diamond cubic silicon (Fd-3m, No. 227), point defect Ta_Si, 0 charge state, electron spin 1/2, approximately tetragonal (D2d) center / DD-PBE0 on HSE06 geometries / net spin on all the Si atoms: 0.36 electrons / net spin on all the Ta atoms: 0.65 electrons